{"formula": "BaMgBi2", "sg": "P4/nmm", "xc": "PBE0", "computed band gap [eV]": 0.72}
{"formula": "Ni4Au3", "sg": "I4/mmm", "xc": "GGA-PBEsol", "transverse speed of sound in a polycrystal [km/s]": 1.780, "elastic Debye temperature [K]": 253.0}
{"formula": "Mo4InGeC2", "sg": "P-6m2", "xc": "r²SCAN", "density of states within about 0.4 eV of the Fermi level [states/eV per atom]": 0.556}
{"formula": "SrLa4", "sg": "I4/mmm", "case": "(110) surface, 7.8 Å film", "xc": "HSE", "remark": "doubtful: it includes the strain energy of another functional's geometry", "surface energy [J/m²]": 0.63}
{"formula": "Cr2AlC", "sg": "R3m", "case": "V substituting for Cr (site 2 of 2), 1 in 14", "xc": "r²SCAN", "density of states within about 0.4 eV of the Fermi level [states/eV per atom]": 0.785}
{"formula": "Sn2SSe3", "sg": "P2/m", "xc": "rev-vdW-DF2", "formation energy [eV per atom]": -0.38}
{"formula": "ThTa2O7", "sg": "P-1", "case": "neutral thorium-site vacancy, 40-atom cell", "xc": "r²SCAN", "net spin moment of the cell [μB]": 2, "largest spin moment on one atom [μB]": 0.624}
{"formula": "AgZn2GaO4", "sg": "I222", "xc": "LDA", "remark": "doubtful: the gap is so narrow that the bands may be crossed or inverted", "computed band gap [eV]": 0.02}